| Compound | Symmetry | Case | Method | Remark | Surface formation energy [J/m^2] | observed |
|---|---|---|---|---|---|---|
| WN2(11-20) surface | P6_3/mmc | 5.8 Å film | PBE | doubtful: it includes the strain energy of another functional's geometry | 3.38 | - |
| WTi(010) surface | Cmmm | 4.5 Å film | PBEsol | - | 2.71 | - |
| PdPtGeSi(001) surface | P2_1/m | 12.2 Å film | PBEsol | - | 1.25 | - |
| hcp Pb(0001) surface | - | 11.7 Å film | PBE | - | 0.23 | Pb (fcc, Fm-3m): mean surface energy = 0.56 J/m² |
| hexagonal CdS(10-10) surface | - | 14.5 Å film | PBE+D3 | doubtful: it includes the strain energy of another functional's geometry | 0.50 | - |
| AlScO3(001) surface | C2/m | 17.3 Å film | PBE | - | 1.50 | - |
| Al2CuCo(110) surface | P4/mmm | 10.2 Å film | LDA | doubtful: it includes the strain energy of another functional's geometry | 2.09 | - |
| InNi4Sb(11-20) surface | P-6m2 | 6.4 Å film | PBE | - | 1.04 | - |